DFT results

DFT-r2SCAN predicts that Nb4N5 in I4/m, #87 (-0.75% uniaxial strain along [100]) (remark: without LO-TO splitting) has a highest phonon wavenumber at q = 0 (without LO–TO splitting) of 669 cm^-1.
DFT-r2SCAN gives potassium metaborate in I-42d, #122 a hole effective mass (harmonic mean over directions) of 1.491 m₀.
DFT-HSE06 predicts that Cs2KLaI6 in Fm-3m, #225 has a formation enthalpy of -1.77 eV/atom.
DFT-r2SCAN predicts that ZrSnPt6 in Fm-3m, #225 has a computed band gap of 0.00 eV.